DFT results

TaPd₅Al (P4/mmm), Nb_Ta defect, substitution level 1/4 / PBEsol+DMFT / largest paramagnetic-state d-shell local moment at long times 0.390 μB / largest equal-time local magnetic moment of any d shell 1.769 μB